{"compound": "BaTiO3", "space_group": "Pm", "system": "neutral Ti vacancy, 30-atom cell", "method": "DFT-PBEsol", "mean outward relaxation of the nearest neighbours around the defect [Å]": 0.181, "largest displacement magnitude among host-lattice atoms [Å]": 0.274}
{"compound": "K₂GeAs₂", "space_group": "Ibam, no. 72", "system": "neutral vacancy on the Ge sublattice (V_{Ge}), 30-atom host supercell", "method": "DFT (r2SCAN)", "mean outward relaxation of the nearest neighbours around the defect [Å]": 0.062, "largest displacement magnitude among host-lattice atoms [Å]": 0.178}
{"compound": "HfTi₂N₃", "space_group": "P-3m1, no. 164", "system": "neutral vacancy on the Ti sublattice (V_{Ti}), 24-atom host supercell", "method": "DFT-PBE", "mean outward relaxation of the nearest neighbours around the defect [Å]": 0.077, "largest displacement magnitude among host-lattice atoms [Å]": 0.106}
{"compound": "SnPbSi₆", "space_group": "R3m, no. 160", "system": "neutral vacancy on the Pb sublattice (V_{Pb}), 32-atom host supercell", "method": "DFT-PBE", "mean outward relaxation of the nearest neighbours around the defect [Å]": -0.570, "largest displacement magnitude among host-lattice atoms [Å]": 1.366}
{"compound": "K₂SnO₃", "space_group": "Pnma, no. 62", "system": "neutral vacancy on the O sublattice (V_{O}) (next to 1 Sn), 24-atom host supercell", "method": "DFT-PBEsol", "mean outward relaxation of the nearest neighbours around the defect [Å]": -0.214, "largest displacement magnitude among host-lattice atoms [Å]": 0.229}
{"compound": "rock-salt HfN", "system": "neutral vacancy on the Hf sublattice (V_{Hf}), 32-atom host supercell", "method": "DFT-PBE", "mean outward relaxation of the nearest neighbours around the defect [Å]": 0.054, "largest displacement magnitude among host-lattice atoms [Å]": 0.054}
{"compound": "K₃Mn₂Cl₇", "space_group": "I4/mmm, no. 139", "system": "neutral vacancy on the Cl sublattice (V_{Cl}) (site 3 of 3), 24-atom host supercell", "method": "DFT-PBE", "mean outward relaxation of the nearest neighbours around the defect [Å]": 0.287, "largest displacement magnitude among host-lattice atoms [Å]": 0.287}
{"compound": "Mg3CdTe4", "space_group": "P-43m", "system": "neutral Cd-on-Mg antisite, 32-atom cell", "method": "DFT-PBE", "mean outward relaxation of the nearest neighbours around the defect [Å]": 0.045, "largest displacement magnitude among host-lattice atoms [Å]": 0.045}
{"compound": "GaAl₅N₆", "space_group": "R3, no. 146", "system": "neutral vacancy on the Al sublattice (V_{Al}) (site 1 of 3), 48-atom host supercell", "method": "DFT-PBE", "mean outward relaxation of the nearest neighbours around the defect [Å]": 0.218, "largest displacement magnitude among host-lattice atoms [Å]": 0.225}
{"compound": "Al6C3N2", "space_group": "R-3m", "system": "neutral N-on-Al antisite (next to 1 C and 3 N), 33-atom cell", "method": "DFT-PBE", "mean outward relaxation of the nearest neighbours around the defect [Å]": 0.231, "largest displacement magnitude among host-lattice atoms [Å]": 0.436}
{"compound": "Zr2S3Se", "space_group": "P-3m1", "system": "neutral Se vacancy, 36-atom cell", "method": "PBE+D3(BJ)", "mean outward relaxation of the nearest neighbours around the defect [Å]": 0.318, "largest displacement magnitude among host-lattice atoms [Å]": 0.342}
{"compound": "CsKHCl", "space_group": "P4mm", "system": "neutral Cs vacancy, 32-atom cell", "method": "DFT (r2SCAN)", "mean outward relaxation of the nearest neighbours around the defect [Å]": 0.201, "largest displacement magnitude among host-lattice atoms [Å]": 0.262}
{"compound": "Sb6SSe4Te4", "space_group": "Cm", "system": "neutral Se vacancy (3-fold site), 30-atom cell", "method": "r2SCAN+D3(BJ)", "mean outward relaxation of the nearest neighbours around the defect [Å]": -0.191, "largest displacement magnitude among host-lattice atoms [Å]": 0.603}
{"compound": "CdZnO₂", "space_group": "P3m1, no. 156", "system": "neutral vacancy on the Zn sublattice (V_{Zn}) (site 2 of 2), 32-atom host supercell", "method": "DFT-PBE", "mean outward relaxation of the nearest neighbours around the defect [Å]": 0.230, "largest displacement magnitude among host-lattice atoms [Å]": 0.243}
{"compound": "CaCu5", "space_group": "P6/mmm", "system": "neutral Cu-on-Ca antisite, 36-atom cell", "method": "DFT-PBEsol", "mean outward relaxation of the nearest neighbours around the defect [Å]": -0.082, "largest displacement magnitude among host-lattice atoms [Å]": 0.309}
{"compound": "TiGeSi₂O₈", "space_group": "Immm, no. 71", "system": "neutral vacancy on the Si sublattice (V_{Si}), 36-atom host supercell", "method": "DFT (r2SCAN)", "mean outward relaxation of the nearest neighbours around the defect [Å]": 0.165, "largest displacement magnitude among host-lattice atoms [Å]": 0.378}
{"compound": "InAlN₂", "space_group": "Pmn2₁, no. 31", "system": "neutral vacancy on the In sublattice (V_{In}), 32-atom host supercell", "method": "DFT-PBE", "mean outward relaxation of the nearest neighbours around the defect [Å]": 0.136, "largest displacement magnitude among host-lattice atoms [Å]": 0.213}
{"compound": "MgZnSiO₄", "space_group": "Imma, no. 74", "system": "neutral vacancy on the Si sublattice (V_{Si}), 28-atom host supercell", "method": "DFT-PBEsol", "mean outward relaxation of the nearest neighbours around the defect [Å]": 0.340, "largest displacement magnitude among host-lattice atoms [Å]": 0.356}
{"compound": "CuAl₇", "space_group": "C2/m, no. 12", "system": "neutral Cu antisite on the Al site (Cu_{Al}) (site 2 of 4), 32-atom host supercell", "method": "DFT (r2SCAN)", "mean outward relaxation of the nearest neighbours around the defect [Å]": -0.033, "largest displacement magnitude among host-lattice atoms [Å]": 0.086}
{"compound": "SiO2", "space_group": "P1", "system": "neutral O vacancy (site 5 of 8), 24-atom cell", "method": "DFT-PBEsol", "mean outward relaxation of the nearest neighbours around the defect [Å]": -0.280, "largest displacement magnitude among host-lattice atoms [Å]": 0.312}
{"compound": "Nb2WMoSe8", "space_group": "Pmm2", "system": "neutral Nb vacancy (site 2 of 2), 24-atom cell", "method": "r2SCAN+rVV10", "mean outward relaxation of the nearest neighbours around the defect [Å]": 0.032, "largest displacement magnitude among host-lattice atoms [Å]": 0.083}
{"compound": "Cu₂InAlO₄", "space_group": "R-3m, no. 166", "system": "neutral vacancy on the Cu sublattice (V_{Cu}), 32-atom host supercell", "method": "DFT-PBEsol", "mean outward relaxation of the nearest neighbours around the defect [Å]": 0.051, "largest displacement magnitude among host-lattice atoms [Å]": 0.072}
{"compound": "SbOBr₃", "space_group": "C2/m, no. 12", "system": "neutral vacancy on the Br sublattice (V_{Br}) (site 2 of 3), 30-atom host supercell", "method": "rVV10", "mean outward relaxation of the nearest neighbours around the defect [Å]": -0.085, "largest displacement magnitude among host-lattice atoms [Å]": 0.357}
{"compound": "FeSbAs", "space_group": "Pmn2₁, no. 31", "system": "neutral vacancy on the Fe sublattice (V_{Fe}), 24-atom host supercell", "method": "DFT-PBE", "mean outward relaxation of the nearest neighbours around the defect [Å]": -0.025, "largest displacement magnitude among host-lattice atoms [Å]": 0.131}
{"compound": "Zr₄CoAu", "space_group": "I422, no. 97", "system": "neutral Co antisite on the Au site (Co_{Au}), 24-atom host supercell", "method": "DFT-PBE", "mean outward relaxation of the nearest neighbours around the defect [Å]": -0.106, "largest displacement magnitude among host-lattice atoms [Å]": 0.138}
{"compound": "InGaAl₂N₄", "space_group": "P-42m, no. 111", "system": "neutral vacancy on the Ga sublattice (V_{Ga}), 32-atom host supercell", "method": "DFT-PBE", "mean outward relaxation of the nearest neighbours around the defect [Å]": 0.280, "largest displacement magnitude among host-lattice atoms [Å]": 0.291}
{"compound": "CGeSi14", "space_group": "P-4m2", "system": "neutral Si vacancy (site 3 of 4), 32-atom cell", "method": "DFT-PBEsol", "mean outward relaxation of the nearest neighbours around the defect [Å]": -0.359, "largest displacement magnitude among host-lattice atoms [Å]": 0.586}
{"compound": "MnCo₂Ni", "space_group": "Pmm2, no. 25", "system": "neutral Ni antisite on the Co site (Ni_{Co}) (next to 6 Co, 4 Mn and 2 Ni), 32-atom host supercell", "method": "DFT-PBE", "mean outward relaxation of the nearest neighbours around the defect [Å]": 0.006, "largest displacement magnitude among host-lattice atoms [Å]": 0.020}
{"compound": "BiSeI", "space_group": "Pnma, no. 62", "system": "neutral vacancy on the Bi sublattice (V_{Bi}), 24-atom host supercell", "method": "PBE+D3(BJ)", "mean outward relaxation of the nearest neighbours around the defect [Å]": -0.556, "largest displacement magnitude among host-lattice atoms [Å]": 1.661}
{"compound": "c-BP", "system": "neutral B antisite on the P site (B_{P}), 54-atom host supercell", "method": "DFT (r2SCAN)", "mean outward relaxation of the nearest neighbours around the defect [Å]": -0.124, "largest displacement magnitude among host-lattice atoms [Å]": 0.124}
{"compound": "MoW₃Te₈", "space_group": "Pm, no. 6", "system": "neutral vacancy on the Te sublattice (V_{Te}) (site 3 of 8), 24-atom host supercell", "method": "PBE+D3(BJ)", "mean outward relaxation of the nearest neighbours around the defect [Å]": -0.061, "largest displacement magnitude among host-lattice atoms [Å]": 0.276}
{"compound": "InGaAl2Sb4", "space_group": "Pm", "system": "neutral In vacancy, 32-atom cell", "method": "DFT-PBEsol", "mean outward relaxation of the nearest neighbours around the defect [Å]": -0.462, "largest displacement magnitude among host-lattice atoms [Å]": 0.504}